Calculated properties

* single water molecule incorporated molecularly or as two hydroxyl groups in amorphous indium gallium zinc oxide (In:Ga:Zn = 2:3:1), at a site beside a void where it rests at charge 0 as two hydroxyls, with O bonded to Ga at 2.03 Å, In at 2.29 Å, In at 2.57 Å, and O bonded to Zn at 2.08 Å, In at 2.16 Å, Ga at 2.28 Å, Fermi level at the conduction band minimum, against water vapour: HSE06 (relaxed in HSE06) (remark: a learned potential made the glass; not checked against measurements, and a related check on crystals missed; without dispersion; one site in one model) formation energy in charge state 0 -0.65 eV